Simulation summary

## Al$_{2}$PtYZn [I4mm, #107]
DFT-HSE06 results
remark: doubtful: it includes the strain energy of another functional's geometry
E$_{f}$: -0.86 eV per atom

## AlBaSnZn$_{2}$ [I4mm, #107]
DFT-HSE06 results
remark: doubtful: it includes the strain energy of another functional's geometry
E$_{f}$: -0.36 eV per atom

## B$_{2}$CaO$_{6}$Si [R$\bar{3}$, #148]
DFT-PBEsol results
E$_{f}$: -2.80 eV per atom

## BeCdSi2P4 [Ama2]
optB86b-vdW results
remark: doubtful: it includes the strain energy of another functional's geometry
E$_{f}$: -0.15 eV per atom

## Pt2PdB [Cmcm]
PET-MAD-S 1.6 (machine-learned potential) results
E$_{f}$: -0.27 eV per atom

## Mg$_{2}$Rh [Cmcm, #63]
WC results
remark: doubtful: it includes the strain energy of another functional's geometry
E$_{f}$: -0.36 eV per atom

## Al$_{5}$InSb$_{6}$ [P31m, #157]
DFT-HSE06 results
E$_{f}$: -0.27 eV per atom

## ZrTiCu [I4mm]
r2SCAN+SOC results
remark: doubtful: it includes the strain energy of another functional's geometry
E$_{f}$: -0.12 eV per atom

## NO$_{2}$Ti$_{6}$ [P$\bar{3}$1m, #162]
r2SCAN+D3(BJ) results
E$_{f}$: -1.84 eV per atom

## Al$_{4}$B$_{4}$Cr$_{3}$Mn [Cm, #8]
DFT-HSE06 results
E$_{f}$: 0.03 eV per atom

## AlInMg$_{6}$ [P4/mmm, #123]
DFT-PBEsol results
E$_{f}$: -0.05 eV per atom

## CdMg$_{2}$S$_{2}$Se [Cmc2$_{1}$, #36]
r2SCAN+D4 results
remark: doubtful: it includes the strain energy of another functional's geometry
E$_{f}$: -1.37 eV per atom

## Ag$_{4}$Al$_{2}$La [I4/mmm, #139]
DFT-r2SCAN results
E$_{f}$: -0.27 eV per atom

## AsIn$_{2}$P [Pmc2$_{1}$, #26]
LAK results
remark: doubtful: it includes the strain energy of another functional's geometry
E$_{f}$: -0.44 eV per atom

## MnFeHfSi2 [I-4m2]
DFT-r2SCAN results
remark: doubtful: it includes the strain energy of another functional's geometry
E$_{f}$: -0.51 eV per atom

## Cu$_{3}$O$_{6}$Sr$_{2}$Y [P4/mmm, #123]
DFT-PBEsol results
E$_{f}$: -1.97 eV per atom